Calculated properties

crystal; space group; case; theory; remark; result
beta-Si3N4; P6_3/m, No. 176; H interstitial next to C replacing Si, net spin 1 μB at charge 0 and 0 μB at charge -1, in a metastable form at charge -1; HSE06; "one charge is never the lowest (negative U); it has rearranged away from the named sites"; "generalised configuration coordinate offset ΔQ between the 0 and -1 charge states 1.48 amu^½ Å; largest shift in atomic position between the relaxed 0 and -1 charge states 0.36 Å"
monoclinic HfO2; -; missing O atom next to Sn replacing Hf, on the O site with 3 Hf neighbours at a mean 2.08 Å, net spin 1 μB at charge -1 and 0 μB at charge -2; r2SCAN; -; "generalised configuration coordinate offset ΔQ between the -1 and -2 charge states 2.10 amu^½ Å; largest shift in atomic position between the relaxed -1 and -2 charge states 0.13 Å"
diamond cubic Si; Fd-3m, No. 227; substitutional Zn dopant next to a substitutional C dopant, net spin 1 μB at charge -1 and 0 μB at charge -2; DD-r²SCAN; -; "generalised configuration coordinate offset ΔQ between the -1 and -2 charge states 1.42 amu^½ Å; largest shift in atomic position between the relaxed -1 and -2 charge states 0.09 Å"
4H-SiC; P6_3mc, No. 186; Tc replacing Si, on the quasi-cubic site of Si, net spin 2 μB at charge +1 and 1 μB at charge 0; DD-r²SCAN; -; "generalised configuration coordinate offset ΔQ between the +1 and 0 charge states 0.76 amu^½ Å; largest shift in atomic position between the relaxed +1 and 0 charge states 0.05 Å"